Relaxed structures from a DFT study of one impact of a neutral 75 eV Ar atom on Si(100)-(2×1), with one Br on each dimer atom; incident along the normal, aimed at a point 0.1 Å from the highest atom, on a line that passes 0.10 Å from Br 2.1 Å above the top and 0.70 Å from Si at the top

They can include metastable forms, forms that only their symmetry keeps from distorting, and reference structures, such as a clean host or a free molecule. Many lattices were held, and may come from another functional. Learned potentials proposed many of the starting structures, and made any amorphous part.

A slab after an impact (16 Br, 32 H and 144 Si atoms), relaxed in r2SCAN with the first 64 atoms held:
192
Lattice="10.8715 10.8715 0 -10.8715 10.8715 0 0 0 27.7" pbc="T T F"
H 0.806 0.806 2.004
H 1.912 1.912 2.004
H -1.914 3.522 2
H 3.524 3.524 2.004
H -0.804 4.632 2
H 4.63 4.63 2.004
H -4.63 6.241 2.004
H 0.804 6.24 2
H 6.242 6.242 2.004
H -3.524 7.348 2.004
H 1.914 7.349 2
H 7.348 7.348 2.004
H -7.35 8.958 2
H -1.912 8.959 2.004
H 3.522 8.958 2
H 8.959 8.959 2.004
H -6.24 10.067 2
H -0.806 10.066 2.004
H 4.632 10.067 2
H 10.066 10.066 2.004
H -4.632 11.676 2
H 0.806 11.677 2.004
H 6.24 11.676 2
H -3.522 12.785 2
H 1.912 12.784 2.004
H 7.349 12.785 2
H -1.914 14.394 2
H 3.524 14.395 2.004
H -0.804 15.503 2
H 4.63 15.502 2.004
H 0.804 17.111 2
H 1.914 18.221 2
Si 0 0 2.927
Si -2.718 2.718 2.927
Si 2.718 2.718 2.927
Si -5.436 5.436 2.927
Si 0 5.436 2.927
Si 5.436 5.436 2.927
Si -8.154 8.154 2.927
Si -2.718 8.154 2.927
Si 2.718 8.154 2.927
Si 8.154 8.154 2.927
Si -5.436 10.872 2.927
Si 0 10.872 2.927
Si 5.436 10.872 2.927
Si -2.718 13.589 2.927
Si 2.718 13.589 2.927
Si 0 16.307 2.927
Si -1.359 1.359 4.286
Si -4.077 4.077 4.286
Si 1.359 4.077 4.286
Si -6.795 6.795 4.286
Si -1.359 6.795 4.286
Si 4.077 6.795 4.286
Si -9.513 9.513 4.286
Si -4.077 9.513 4.286
Si 1.359 9.513 4.286
Si 6.795 9.513 4.286
Si -6.795 12.231 4.286
Si -1.359 12.231 4.286
Si 4.077 12.231 4.286
Si -4.077 14.948 4.286
Si 1.359 14.948 4.286
Si -1.359 17.666 4.286
Si -0.099 2.727 5.582
Si -2.712 5.429 5.606
Si -5.49 8.223 5.647
Si 8.195 10.82 5.624
Si 2.744 10.859 5.618
Si -5.455 13.616 5.618
Si 5.444 13.561 5.605
Si -2.681 16.281 5.619
Si 2.728 16.3 5.648
Si 0.015 8.112 5.662
Si 5.505 8.141 5.664
Si -2.756 10.926 5.654
Si -8.194 10.953 5.673
Si 0.017 13.582 5.656
Si 0.014 19.032 5.65
Si 1.948 4.839 6.386
Si 3.748 6.384 6.485
Si -4.279 6.611 6.791
Si -1.166 9.705 6.857
Si 6.745 12.123 6.9
Si 1.222 1.425 7.002
Si -1.423 4.085 7.002
Si 4.094 9.509 6.966
Si -6.818 9.63 7.041
Si 1.425 12.224 6.972
Si -4.094 12.321 7.04
Si 4.084 14.888 6.959
Si -6.678 15.018 7.042
Si -1.327 14.967 7.011
Si -3.976 17.608 7.018
Si 1.397 17.698 6.997
Si -1.294 20.389 7.064
Si 1.012 6.79 7.384
Si 1.466 3.447 8.192
Si 8.049 13.496 8.181
Si 2.774 8.116 8.3
Br -2.626 8.274 8.259
Si 5.438 16.215 8.307
Si 0.07 16.313 8.348
Si -8.135 8.215 8.366
Si 5.464 10.808 8.353
Si 0.142 10.878 8.374
Si -5.53 11.078 8.417
Si 2.815 13.5 8.355
Si -2.68 13.634 8.408
Si -2.598 18.941 8.38
Si 0.043 0.045 8.466
Si -5.258 16.243 8.455
Si -0.296 5.203 8.83
Si -6.723 6.785 9.576
Si 4.311 6.914 9.578
Si 6.866 9.423 9.647
Si -1.251 12.244 9.624
Si 9.394 12.291 9.642
Si 1.46 14.916 9.607
Si 6.832 14.866 9.622
Si 1.532 9.55 9.735
Si -9.402 9.562 9.849
Si -4.164 9.739 9.77
Si 4.198 12.173 9.79
Si -1.207 17.64 9.816
Si -3.938 14.923 9.951
Si 2.715 3.27 10.079
Si -6.664 12.322 10.165
Si -2.235 5.102 10.6
Si 3.026 5.459 10.722
Si -5.172 7.972 10.855
Si 8.214 10.778 10.926
Si 2.854 16.25 10.907
Si -2.529 10.854 10.971
Si 0.149 13.551 10.96
Si 5.609 8.086 11.07
Si 5.581 13.524 11.123
Si 0.781 5.982 11.155
Si 2.892 10.805 11.212
Si -2.484 16.261 11.247
Si 0.17 18.993 11.206
Si -1.13 3.073 11.3
Si 0.467 8.239 11.284
Si -7.939 10.735 11.344
Si -5.181 13.576 11.49
Si 1.132 3.122 11.862
Si -3.695 6.594 12.13
Si -1.174 9.49 12.347
Si -6.399 9.281 12.393
Si 6.953 12.071 12.41
Si 1.48 12.249 12.41
Si 4.183 14.942 12.351
Si 1.628 17.548 12.42
Si -1.237 20.452 12.408
Si 4.271 9.331 12.541
Si -1.088 14.821 12.503
Si -3.865 17.684 12.496
Si -3.74 12.068 12.594
Si 2.586 5.616 13.018
Si -9.07 12.042 12.953
Si -6.471 14.807 13.104
Si 0.408 4.885 13.249
Si -1.94 2.078 13.285
Si -5.59 5.817 13.451
Si -2.893 8.389 13.467
Si -7.344 7.502 13.561
Si 7.855 8.675 13.642
Si -4.59 10.126 13.648
Si -0.273 11.278 13.621
Si 2.41 14.054 13.615
Si -0.29 0.419 13.728
Si 6.083 10.314 13.667
Si 0.721 15.768 13.654
Si -1.935 12.996 13.751
Si 3.695 7.458 13.872
Si 5.474 5.864 13.991
Si -7.454 13.083 14.373
Br -2.236 3.357 15.081
Br -2.211 7.697 15.473
Br -5.181 5.352 15.591
Br -7.893 8.05 15.648
Br 0.323 10.638 15.66
Br 2.941 13.508 15.702
Br -2.479 18.993 15.726
Br -5.015 10.473 15.811
Br 5.689 10.867 15.785
Br 0.21 16.273 15.759
Br 2.906 7.895 15.907
Br 10.727 10.84 15.908
Br -2.384 13.409 15.887
Br 2.212 3.193 15.99
Br -4.827 16.263 16.091
